crystal & symmetry & system & method & remark & nearest-neighbor P-B distance (charge state 0) [Å] & off-centre displacement of the P atom at charge 0 [Å] & nearest-neighbor P-B distance (charge state -2) [Å] & off-centre displacement of the P atom at charge -2 [Å] \\
\hline
Al$_7$BN$_8$ & Cm & P$_\text{N}$ defect, ordered alloy, substitution at a 2a site surrounded by 1 boron and 3 aluminum atoms, on average 1.83 Å away & hybrid DFT (HSE06) & this charge state isn't settled & 1.93 & 0.03 & 1.94 & 0.03 \\